Computed values

When Hf$_2$N$_6$NbZr$_3$ (P$\bar{6}$m2, No. 187) is calculated with PET-OMAD-S (machine-learned potential), the second-order elastic constant C$_{44}$ is 132.5 GPa, the Hill-averaged Poisson ratio is 0.255, the longitudinal wave velocity of the polycrystalline aggregate is 6.668 km/s, the polycrystalline transverse sound velocity is 3.824 km/s and the Θ$_D$ (elastic) is 562.3 K.

We ran DFT-PBEsol on GeSrTi (P4/nmm, No. 129) and found that its mean atomic volume is 26.5 Å³/atom.

When AuGaNi$_2$ (P4/mmm, No. 123) ((001)-plane biaxial strain: -2.4%) is calculated with DFT-HSE06, the mean atomic volume is 12.7 Å³/atom.

When Al2PSb (R3m) (+1.2% biaxial strain in the (0001) plane) is calculated with LAK, the theoretical electronic band gap is 0.92 eV.